Simulation summary

According to linear response in r2SCAN, Mo in Im-3m has a λ_ep (r2SCAN, with any SOC correction) of 0.43.